| formula | space group | system | functional | filled surface states above valence top [eV] | tensile surface stress averaged over directions [N/m] |
|---|---|---|---|---|---|
| SrAl2SiS6 | C2/c | (021) surface, ending in Al over AlS4 | r2SCAN+rVV10 | 0.42 | 0.4 |